{"formula": "W (110) [Im-3m]/cubic CuCl (110) stack", "xc": "r2SCAN+rVV10 with HSE06 band edges", "remark": "this method failed a lab check: a barrier's change between two metals on one substrate", "φ_Bn [eV]": 1.32, "φ_Bp [eV]": 1.04}
{"formula": "orthorhombic SrSn (010)/cubic Cu2O (111) stack", "xc": "r2SCAN+rVV10 with HSE06 band edges", "remark": "this method failed a lab check: a barrier's change between two metals on one substrate", "φ_Bn [eV]": 0.320, "φ_Bp [eV]": 1.63}
{"formula": "cubic Ag (111)/cubic MgSc2S4 (110) stack", "xc": "r2SCAN+rVV10 with HSE06 band edges", "remark": "this method failed a lab check: a barrier's change between two metals on one substrate", "φ_Bn [eV]": 0.388, "φ_Bp [eV]": 2.22}
{"formula": "a-Hf0.6La0.4O1.8 gate dielectric on GaN", "xc": "r2SCAN with hybrid band edges", "remark": "a learned potential made the glass; this method failed a lab check: barrier for electrons", "electron tunneling barrier [eV]": 1.73}
{"formula": "Pt(111) on Bi2O3(−101) (bismite structure)", "xc": "r2SCAN+rVV10 with HSE06 band edges", "φ_Bn [eV]": 1.94}
{"formula": "cubic Pd (111)/trigonal SiO2 (01-11) stack", "xc": "r2SCAN+rVV10 with HSE06 band edges", "remark": "this method failed a lab check: a barrier's change between two metals on one substrate", "φ_Bn [eV]": 4.21, "φ_Bp [eV]": 3.65, "observed": "Pd on SiO2 (amorphous): Schottky barrier for electrons = 4.2 eV (film)"}
{"formula": "W (110) [Im-3m]/orthorhombic CaSnO3 (100) stack", "xc": "r2SCAN+rVV10 with HSE06 band edges", "remark": "this method failed a lab check: a barrier's change between two metals on one substrate", "φ_Bn [eV]": 0.0570, "φ_Bp [eV]": 4.15}
{"formula": "baddeleyite-type HfO2 (111) with a Tl (0001) overlayer", "xc": "r2SCAN+rVV10 with HSE06 band edges", "φ_Bn [eV]": 1.26}